DFT results

wz-Al₀.₆₇Sc₀.₃₃N with a cation-site Ga concentration of 50% (zero pressure, one Ga₂₄Sc₁₆Al₈N₄₈ SQS, single-domain state) was studied in DFT-PBEsol (remark: not checked against measurements), where its C11 equals 278 GPa, its C12 equals 139 GPa, its C13 equals 123 GPa, its C33 equals 218 GPa and its C44 equals 78 GPa. wz-Al₀.₆₇Sc₀.₃₃N with a cation-site Lu concentration of 12.5% (zero pressure, one Al₂₆Sc₁₆Lu₆N₄₈ SQS, single-domain state) was studied in DFT-HSE06 (remark: not checked against measurements), where its C11 equals 279 GPa, its C12 equals 150 GPa, its C13 equals 133 GPa, its C33 equals 172 GPa and its C44 equals 105 GPa. Within DFT-r2SCAN, wz-ZnO ((0001) film with ε_xx = ε_yy = +2% in the film plane, single domain) (remark: not checked against measurements) is found to have a C11 of 204 GPa, a C12 of 118 GPa, a C13 of 105 GPa, a C33 of 181 GPa and a C44 of 43 GPa. Be and Zr co-doped wurtzite AlN (12.5% and 12.5% of cation sites, respectively) (zero pressure, one Al₃₆Be₆Zr₆N₄₈ SQS, single-domain state) was studied in DFT-r2SCAN (remark: not checked against measurements; linear only in small strains), where its C11 equals 341 GPa, its C12 equals 142 GPa, its C13 equals 118 GPa, its C33 equals 272 GPa and its C44 equals 109 GPa. Within DFT (LDA), Pca2_1 Hf₀.₅Zr₀.₅O₂:(Gd,Ge) with 12.5% Gd and 6.25% Ge on the cation sublattice and 3.12% charge-compensating V_O on the O sublattice (at zero stress, single quasirandom Hf₁₃Zr₁₃Gd₄Ge₂O₆₂ supercell without domain walls, tensor axes: 1 long axis, 3 along P (P = 0 in fluorite)) (remark: not checked against measurements) is found to have a C11 of 330 GPa, a C22 of 366 GPa, a C33 of 363 GPa, a C23 of 129 GPa, a C13 of 121 GPa and a C12 of 141 GPa. polar orthorhombic (Pca21) HfO₂ with La on 12.5% of the cation sites and compensating vacancies on 3.12% of the O sites (biaxially strained (0%) (001) film, one Hf₂₈La₄O₆₂ special quasi-random supercell, monodomain state, direction 1 the long axis and direction 3 the polar axis, with P measured from fluorite) was studied in r2SCAN+rVV10 (remark: not checked against measurements), where its C11 equals 319 GPa, its C22 equals 359 GPa, its C33 equals 379 GPa, its C23 equals 134 GPa, its C13 equals 118 GPa and its C12 equals 131 GPa. Within r2SCAN+rVV10, wz-Al₀.₇₅Sc₀.₂₅N with a cation-site Y concentration of 4.17% (zero pressure, one Al₃₄Sc₁₂Y₂N₄₈ SQS, single-domain state) (remark: not checked against measurements) is found to have a C11 of 314 GPa, a C12 of 147 GPa, a C13 of 129 GPa, a C33 of 240 GPa and a C44 of 100 GPa. polar orthorhombic (Pca21) HfO2 ((111) film at -2% biaxial strain, single domain, axis 1 the long one and 3 along the polarization as counted from fluorite) was studied in DFT (LDA) (remark: not checked against measurements), where its C11 equals 477 GPa, its C22 equals 435 GPa, its C33 equals 403 GPa, its C23 equals 152 GPa, its C13 equals 159 GPa and its C12 equals 205 GPa. polar orthorhombic (Pca21) ZrO2 with Sr on 3.12% of the cation sites and compensating vacancies on 1.56% of the O sites ((111) film at +1% biaxial strain, one quasi-random Zr31SrO63 cell, single domain, axis 1 the long one and 3 along the polarization as counted from fluorite) was studied in r2SCAN+rVV10 (remark: not checked against measurements), where its C11 equals 328 GPa, its C22 equals 357 GPa, its C33 equals 357 GPa, its C23 equals 115 GPa, its C13 equals 97 GPa and its C12 equals 125 GPa. Within DFT (LDA), polar orthorhombic (Pca21) Hf₀.₂₅Zr₀.₇₅O₂ with Ba on 6.25% of the cation sites and compensating vacancies on 3.12% of the O sites (at zero stress, single quasirandom Zr₂₃Hf₇Ba₂O₆₂ supercell without domain walls, tensor axes: 1 long axis, 3 along P (P = 0 in fluorite)) (remark: not checked against measurements) is found to have a C11 of 364 GPa, a C22 of 321 GPa, a C33 of 326 GPa, a C23 of 106 GPa, a C13 of 116 GPa and a C12 of 141 GPa. Pca2_1 Hf₀.₅Zr₀.₅O₂:(Gd,Ga) with 3.12% Gd and 3.12% Ga on the cation sublattice and 1.56% charge-compensating V_O on the O sublattice (at zero stress, single quasirandom Hf₁₅Zr₁₅GdGaO₆₃ supercell without domain walls, tensor axes: 1 long axis, 3 along P (P = 0 in fluorite)) was studied in DFT-r2SCAN (remark: not checked against measurements), where its C11 equals 334 GPa, its C22 equals 393 GPa, its C33 equals 390 GPa, its C23 equals 131 GPa, its C13 equals 103 GPa and its C12 equals 137 GPa. wz-Zn₀.₆₇Mg₀.₃₃O with a cation-site Sr concentration of 8.33% (zero pressure, one Zn₂₈Mg₁₆Sr₄O₄₈ SQS, single-domain state) was studied in DFT-r2SCAN (remark: not checked against measurements), where its C11 equals 180 GPa, its C12 equals 109 GPa, its C13 equals 96 GPa, its C33 equals 166 GPa and its C44 equals 39 GPa. Within DFT-PBEsol, wurtzite AlN in which Si replaces 8.33% of the cations and C replaces 8.33% of the anions (zero pressure, one Al₄₄Si₄C₄N₄₄ SQS, single-domain state) (remark: not checked against measurements) is found to have a C11 of 381 GPa, a C12 of 135 GPa, a C13 of 105 GPa, a C33 of 352 GPa and a C44 of 112 GPa. Within DFT (LDA), polar orthorhombic (Pca21) Hf0.5Zr0.5O2 with Ti on 6.25% of the cation sites ((001) film at +3% biaxial strain, one quasi-random Hf15Zr15Ti2O64 cell, single domain, axis 1 the long one and 3 along the polarization as counted from fluorite) (remark: not checked against measurements) is found to have a C11 of 198 GPa, a C22 of 348 GPa, a C33 of 334 GPa, a C23 of 107 GPa, a C13 of 64 GPa and a C12 of 46 GPa. Within DFT-r2SCAN, polar orthorhombic (Pca21) Hf₀.₅Zr₀.₅O₂ with La on 12.5% of the cation sites and compensating vacancies on 3.12% of the O sites (biaxially strained (0%) (111) film, one Hf₁₄Zr₁₄La₄O₆₂ special quasi-random supercell, monodomain state, direction 1 the long axis and direction 3 the polar axis, with P measured from fluorite) (remark: not checked against measurements) is found to have a C11 of 289 GPa, a C22 of 347 GPa, a C33 of 362 GPa, a C23 of 131 GPa, a C13 of 114 GPa and a C12 of 114 GPa. Within DFT-HSE06, wz-AlN with a cation-site Gd concentration of 4.17% (zero pressure, one Al₄₆Gd₂N₄₈ SQS, single-domain state) (remark: not checked against measurements) is found to have a C11 of 379 GPa, a C12 of 139 GPa, a C13 of 113 GPa, a C33 of 355 GPa and a C44 of 113 GPa. Mg and Hf co-doped wurtzite AlN (16.7% and 16.7% of cation sites, respectively) ((0001)-oriented film at -1% biaxial strain, single Al₃₂Mg₈Hf₈N₄₈ special quasirandom structure, monodomain) was studied in r2SCAN+rVV10 (remark: not checked against measurements), where its C11 equals 323 GPa, its C12 equals 148 GPa, its C13 equals 123 GPa, its C33 equals 258 GPa and its C44 equals 94 GPa. Within r2SCAN+rVV10, wz-AlN with a cation-site Sc concentration of 20.8% (zero pressure, one Al₃₈Sc₁₀N₄₈ SQS, single-domain state) is found to have a C11 of 343 GPa, a C12 of 147 GPa, a C13 of 127 GPa, a C33 of 272 GPa and a C44 of 107 GPa. polar orthorhombic (Pca2_1) HfO₂, W on 6.25% of cation sites, compensating cation vacancies on 3.12% of cation sites (at zero stress, single quasirandom Hf₂₉W₂O₆₄ supercell without domain walls, tensor axes: 1 long axis, 3 along P (P = 0 in fluorite)) was studied in DFT (LDA) (remark: not checked against measurements), where its C11 equals 390 GPa, its C22 equals 379 GPa, its C33 equals 364 GPa, its C23 equals 129 GPa, its C13 equals 121 GPa and its C12 equals 157 GPa. Within DFT-PBEsol, wz-Al₀.₆₇Sc₀.₃₃N with a cation-site La concentration of 8.33% (zero pressure, one Al₂₈Sc₁₆La₄N₄₈ SQS, single-domain state) (remark: not checked against measurements) is found to have a C11 of 241 GPa, a C12 of 135 GPa, a C13 of 120 GPa, a C33 of 193 GPa and a C44 of 77 GPa. Ga and Gd co-doped wurtzite AlN (8.33% and 8.33% of cation sites, respectively) (zero pressure, one Al₄₀Ga₄Gd₄N₄₈ SQS, single-domain state) was studied in DFT-r2SCAN (remark: not checked against measurements), where its C11 equals 348 GPa, its C12 equals 135 GPa, its C13 equals 110 GPa, its C33 equals 337 GPa and its C44 equals 100 GPa. wurtzite AlN with Er on 33.3% of the cation sites (stress-free, one quasi-random Al32Er16N48 cell, single domain) was studied in DFT (LDA) (remark: not checked against measurements), where its C11 equals 266 GPa, its C12 equals 141 GPa, its C13 equals 130 GPa, its C33 equals 221 GPa and its C44 equals 79 GPa. ZrO₂ in space group Pca2₁ (No. 29) ((111) film, equibiaxial strain -2%, single domain, long axis labelled 1, polarization axis labelled 3 with its sense taken from the fluorite parent) was studied in DFT (LDA) (remark: not checked against measurements), where its C11 equals 445 GPa, its C22 equals 405 GPa, its C33 equals 363 GPa, its C23 equals 138 GPa, its C13 equals 148 GPa and its C12 equals 196 GPa. Within DFT-PBEsol, wurtzite GaN with Zn on 12.5% of the cation sites and Mo on 4.17% of the cation sites (stress-free, one quasi-random Ga40Zn6Mo2N48 cell, single domain) (remark: not checked against measurements; the gap is narrow, which makes responses unsure) is found to have a C11 of 311 GPa, a C12 of 125 GPa, a C13 of 93 GPa, a C33 of 328 GPa and a C44 of 79 GPa.